Computed values

formula  functional  zero-point renormalization of the band gap at fixed lattice parameters (r2SCAN phonons) [meV]  band gap renormalization at 300 K (fixed lattice, r2SCAN phonons) [meV]
wurtzite-derived Mg2PN3  r2SCAN's harmonic phonons  -410  -491